Within PET-MAD-S 1.6 (machine-learned potential), tetragonal AgCs5Cl4 in I4/mmm, tetragonal is found to have a volume of 44.2 Å³ per atom. trigonal BaSi2 in P-3m1 (-2.4% uniaxial strain along [0001]) was studied in HSE06, where its density of states within about 0.2 eV of the Fermi level equals 0.223 states/eV per atom, its mean Fermi velocity equals 6.100 10⁵ m/s, its energy relative to the unstrained cell equals 3.783 meV/atom and its uniaxial stress, positive in tension equals -1.959 GPa. Within PET-MAD-S 1.6 (machine-learned potential), trigonal ordered In0.5Al0.5Sb in P3m1, trigonal is found to have a volume of 32.1 Å³ per atom. rhombohedral ReNb3S8 in R3m, rhombohedral was studied in LDA, where its formation energy equals -1.18 eV per atom. Within r²SCAN+rVV10, monoclinic ordered Sn0.25Ge0.75S in Pm, monoclinic (+1.2% (001) biaxial strain) (remark: without LO-TO splitting) is found to have a highest zone-center phonon of 330 cm⁻¹. rhombohedral lithium gallium ditelluride (LiGaTe2) in R-3m, rhombohedral was studied in r2SCAN, where its resistivity from phonons at 300 K (in the basal plane) equals 234.1 μΩ cm, its resistivity from phonons at 300 K (along c) equals 822.7 μΩ cm, its electron-phonon coupling constant λ equals 1.375 and its electrons' mean free path at 300 K equals 1.755 nm. Within AM05, trigonal CV2 in P-3m1, trigonal ([0001], [1-100] shear strain component = +3.6%) is found to have a density of states within about 0.2 eV of the Fermi level of 0.545 states/eV per atom, a mean Fermi velocity of 2.462 10⁵ m/s, an energy relative to the unstrained cell of 0.266 meV/atom and a shear stress of -0.206 GPa. Within LDA, trigonal Sn3ZrS4Se4 in P3m1, trigonal (remark: doubtful) is found to have a hole mass (harmonic mean over directions) of 0.563 m_e. orthorhombic Sn2Ni in Pnnm, orthorhombic was studied in AM05, where its density of states within about 0.2 eV of the Fermi level equals 0.422 states/eV per atom. rhombohedral FeVO3 in R3c, rhombohedral was studied in LDA (remark: doubtful), where its magnetic moment equals 0.60 μB per atom. When FeVO3 (phase not stated) is measured, the saturation moment per atom is 0.03 μB (4.2 K, at 11 kG, weak net moment, vibrating coil magnetometer). L12 TiPd3 in Pm-3m (+2% biaxial strain in the (001) plane, other dimensions held) was studied in r2SCAN (remark: without LO-TO splitting), where its highest zone-center phonon equals 198 cm⁻¹. Within LDA, tetragonal AlCoRuTa in P4mm, tetragonal is found to have a density of states within about 0.2 eV of the Fermi level of 0.584 states/eV per atom and a mean Fermi velocity of 3.004 10⁵ m/s. Within PBEsol, tetragonal Mg3BeTe4 in I-42m, tetragonal is found to have an elastic Debye temperature of 210.0 K. Within optB88-vdW, trigonal PtSnTiSe6 in P3m1, trigonal is found to have a volume of 23.6 Å³ per atom. Within r²SCAN+rVV10, Mo4S3SeTe4 in P3m1 (-1.6% biaxial strain in the (0001) plane) (remark: without LO-TO splitting) is found to have a highest zone-center phonon of 444 cm⁻¹. Within PET-OMat-S (machine-learned potential), hexagonal MoCoN2 in P63mc, hexagonal is found to have a lowest optical phonon at the zone centre (negative if imaginary) of 62.28 cm⁻¹.